Computed values

r²SCAN run on bare rutile SnO2(110), recoil ejection of O from the surface, kick 50° from the outward normal at a random open azimuth to the O atom, which has 2 O-Sn bonds to the surface and is outermost, 1.29 nm² cell at 0 K finished: mean oxygen-tin bond length to the surface before the kick = 1.98 Å, Bader charge on the kicked O atom before the kick = -1.19 e, average Bader charge on the bonded Sn neighbours prior to recoil = 2.51 e